First-principles data

C13H10ClI2N (C2/c) | hybrid DFT (HSE06) | theoretical minimum vertical gap between the valence and conduction bands: 2.32 eV | theoretical band gap in the presence of spin-orbit coupling: 2.07 eV | theoretical smallest direct gap including spin–orbit coupling (SOC): 2.12 eV
Au3EuIn3 (Pmmn) | DFT (r2SCAN) | electric field gradient (EFG) Vzz at europium nuclei: -3.98 ×10²¹ V/m² | europium electric field gradient (EFG) asymmetry parameter: 0.60 | Eu quadrupolar coupling magnitude: 86.8 MHz | highest ν_NQR(Eu): 24.6 MHz